Computed values

formula; case; theory; remark; effective vibrational energy ħΩ of the charge +1 state along the +1/0 configuration coordinate [meV]; Franck–Condon shift dFC in charge state 0, from the geometry of charge state +1 [eV]; S (q = 0, from the q = +1 geometry); effective vibrational energy ħΩ of the charge 0 state along the +1/0 configuration coordinate [meV]
ferroelectric orthorhombic HfO2; Y_Hf, total magnetization (μB): 2 for q = +1, 1 for q = 0; HSE06; "the same atoms are lower as another defect; such values missed their lab check"; 27; 1.39; 39; 31